With HSE, we obtain for a substitutional silicon defect (Si_C) near the SiO2-on-SiC interface (4H polytype, (11-20) plane) (0.5 Å into the 4H-SiC from interface 1, at a site bonded to 4 Si) (remark: one site in one model; a metastable level; includes a wider rearrangement of the stack; involves a charge that breaks a bond of the interface's own; this method missed its lab check) a (+1/0) charge transition level above the a-SiO2 VBM of 3.23 eV, an energy from the +1/0 transition level up to the amorphous SiO2 CBM of 4.25 eV, a defect level (0/-1) above EV of 4H-SiC of 3.03 eV, a 0/-1 defect level measured down from the conduction-band bottom of 4H-SiC of 0.11 eV, a (0/-1) charge transition level above the a-SiO2 VBM of 5.43 eV and an energy from the 0/-1 transition level up to the amorphous SiO2 CBM of 2.04 eV.